We ran rVV10 on BiSbP2S2 (P1) (remark: doubtful: the reference from which the result counts may be unsound) and found that its ΔE_mix vs. P1 SbPS and P1 BiPS is 3.551 meV per atom.